Computed values

N dangling bond (backed by three Ga) with added H near the interface of Si3N4 on the polar faces of Al0.25Ga0.75N, depth 1.0 Å in the Al0.25Ga0.75N, N-polar (000-1) face against Si3N4, interface 2 by r2SCAN meta-GGA (remark: one site in one model; a lower structure may be missing; not checked against measurements) → binding energy (positive if bound) relative to interstitial H 5.8 Å into the Al0.25Ga0.75N (Fermi level at the VBM of Al0.25Ga0.75N) 1.16 eV, binding energy (positive if bound) relative to interstitial H 5.8 Å into the Al0.25Ga0.75N (Fermi level at mid-gap of Al0.25Ga0.75N) 2.29 eV, binding energy (positive if bound) relative to interstitial H 5.8 Å into the Al0.25Ga0.75N (Fermi level at the CBM of Al0.25Ga0.75N) 1.77 eV